At the r²SCAN+rVV10 level, bcc Na(111) deposited on fluorite-type PtIn2(111) shows an interfacial work of separation of 1.22 J/m², a shortest distance across the interface of 2.85 Å and a contact potential V_c of -1.59 eV. At the r²SCAN+rVV10 level, trigonal La2O3(0001) deposited on cubic ZnS(111)A shows an interfacial work of separation of 1.08 J/m², a shortest distance across the interface of 2.07 Å and an interface dipole of -0.987 eV. According to r²SCAN+rVV10, monoclinic HfZrO4(10-2) [ferroelectric hafnia (210)] deposited on hexagonal ZnO(11-20) has an interfacial work of separation of 1.55 J/m², a shortest distance across the interface of 1.97 Å and an interface dipole of 0.336 eV. At the r²SCAN+rVV10 level, Nb(110) on LaScO3(001) (orthorhombic perovskite structure) (remark: this method failed a lab check: a work of adhesion's change between two substrates) shows an interfacial work of separation of 2.08 J/m², a W_adh (upper limit 2 × metal surface energy) of 2.08 J/m² and an angle of contact of 99.2 deg. At the r²SCAN+rVV10 level, cubic PtAl(110) deposited on cubic SnF3(110) (remark: this method failed a lab check: work of separation) shows an interfacial work of separation of 1.81 J/m². At the r²SCAN+rVV10 level, α-BiNbO4(010) deposited on trigonal Si3N4(10-10) shows an interfacial work of separation of 1.76 J/m², a shortest distance across the interface of 1.61 Å and an interface dipole of -1.65 eV. According to r²SCAN+rVV10, P63/mmc C(0001) on Fm-3m LiI(100) (remark: this method failed a lab check: work of separation) has an interfacial work of separation of 0.257 J/m². According to r²SCAN+rVV10, orthorhombic SrCaSn(100) deposited on orthorhombic Ba2ZnSb2(010) has an interfacial work of separation of 0.877 J/m², a shortest distance across the interface of 3.17 Å and an interface dipole of -0.298 eV.